formula	case	theory	remark	result
bare C54-phase TiSi2(001)	Cl atom (bonded to Ti of the surface; one of 2 alike) of reacted MoCl5 (split into Cl3Mo (on Si and Ti) and 2 × Cl (on Ti)), surface coverage 0.64 nm⁻²	r2SCAN ΔSCF on r2SCAN+rVV10 geometries	not checked against measurements; the thin slab distorts; the surface is metastable, as it has a lower form; may be in another magnetic state; other products may be lower	Cl 2p3/2 binding energy shift relative to Cl bonded to H in gas-phase HCl (work function of the adsorbate-free surface added) -5.92 eV; Cl 2p3/2 BE shift, initial-state part (adsorbate-free surface WF added, reference: Cl bonded to H in gas-phase HCl) -1.73 eV; Cl 2p3/2 BE shift due to final-state effects, referenced to Cl bound to H in HCl vapor (WF of the adsorbate-free surface added to the BE) -4.19 eV
pristine copper (111) substrate	Cl atom (in a molecule with no bond to the surface; bonded to Si; one of 3 alike) of intact adsorbed Si(nPr)Cl3, surface coverage 1.14 nm⁻²	RPBE ΔSCF on r2SCAN+rVV10 geometries	not checked against measurements; at best metastable, as a reacted form is lower	core-level Cl 2p3/2 binding-energy shift (relative to Cl bonded to Si in gaseous Si(nPr)Cl3, after adding the adsorbate-free surface's work function) -1.21 eV
amorphous HfO2 with 6.7 F per nm²	Cl atom (bonded to Si, and to Hf of the surface) of intact adsorbed SiCl4, coverage 0.84 per nm²	r2SCAN ΔSCF on r2SCAN+rVV10 geometries	not checked against measurements; one small patch, and a learned potential made the glass; the surface is metastable, as it has a lower form; at best metastable, as a reacted form is lower	Cl 2p3/2 binding energy minus that of Cl bonded to Si in gaseous SiCl4 -0.05 eV; initial-state contribution to the Cl 2p3/2 core-level shift relative to Cl bonded to Si in gas-phase SiCl4 1.21 eV; final-state component ΔE_final of the Cl 2p3/2 shift from Cl bonded to Si in SiCl4 gas -1.26 eV
OH-covered β-Ga2O3(010) (terminal hydroxyl density 5.8 nm⁻², bridging hydroxyl density 5.8 nm⁻²)	Cl atom (in Cl3Zr; bonded to Zr; one of 2 alike) of the adsorbed product of the step O-H* + ZrCl4 → O-ZrCl3* + HCl, surface coverage 0.73 nm⁻²	HSE06 ΔSCF on r2SCAN+rVV10 geometries	not checked against measurements; the product may have lower forms	Cl 2p3/2 binding energy minus that of Cl bonded to Zr in gaseous ZrCl4 -2.71 eV